First-principles data

tetragonal Fe2BaAs2 (I4/mmm) by DFT-PBE -> net spin moment 0.00 μ_B/atom
Fe2MgSr3O9 (P-3m1), lattice parameters set to Ba3MgFe2O9 values by TASK -> net spin moment 0.00 μ_B/atom
LaIrCoO6 (P312) by DFT-PBEsol -> net spin moment 0.30 μ_B/atom
Cu2Cr4CN (Pmm2), ε_[001] = -1.5%, uniaxial by DFT-PBEsol -> net spin moment 0.01 μ_B/atom